formula  space group  observed  method  remark  net spin moment [Bohr magnetons per atom]
half-Heusler SnCoV  F-43m  -  r2SCAN  -  0.0
Mn5Fe2S8  Amm2  -  r2SCAN+rVV10  -  0.3
Ba2SeCl2  P-3m1  -  PBE  -  0.0
Hg2Sm  P6/mmm  -  r2SCAN  4f moments left out; the magnetic order is undecided  0.1
LiTl2ScCl6  Fm-3m  -  r2SCAN+rVV10  -  0.0
Ce2Pd6Cu11  R-3m  -  PBE  -  0.1
Ni3Sr  R-3m  -  PBEsol  -  0.0
Be2PtPd  I4/mmm  -  r2SCAN  -  0.0
K2NiPdF6  P4/nbm  -  r2SCAN+U  -  0.0
RuSe2O6  P-1  -  r2SCAN  the magnetic order is undecided  0.0
Bi2CuFeO6  R3  -  r2SCAN+U  -  0.3
Pb3TeO4I2  Amm2  -  r2SCAN  -  0.0
AlCaGe  P-6m2  -  r2SCAN  -  0.0
FeCsF3  Cmmm  FeCsF3 (6H, P63/mmc): saturation moment per atom 0.262 μB  r2SCAN+U  -  0.0
CeRu2P2  I4/mmm  -  r2SCAN  the magnetic order is undecided  0.1
PtMgBa  P4/nmm  -  PBE  -  0.0
Ni14La2Si3  R32  -  r2SCAN  -  0.0
Ti3Ac2La2O12  R-3  -  r2SCAN  -  0.0
Be3ScO3F3  R3  -  HSE06  -  0.0
Sr2OI3  C2/m  -  r2SCAN+rVV10  -  0.0
Au2Na2Rb  I4/mmm  -  r2SCAN  -  0.0
Au2BeAl  P21  -  PBE  -  0.0
Cr5TlTe8  C2/m  -  r2SCAN+rVV10  -  1.1
WC-type VN  P-6m2  -  PBE  -  0.0
AgYEu2Se4  I4/mmm  -  r2SCAN  the magnetic order is undecided  1.8
AuFe3N  Pm-3m  -  r2SCAN  -  1.6
MnCoZnTe3  Imm2  -  r2SCAN  -  0.0
PtCs2C2  P-3m1  -  r2SCAN  -  0.0
CsFeF4  P4/mmm  -  HSE06  -  0.0
CsHPO3  P-1  -  r2SCAN+rVV10  -  0.0
ThPbF6  P-6  -  HSE06  -  0.0
CsV2O5  P4/nmm  -  r2SCAN+U  -  0.0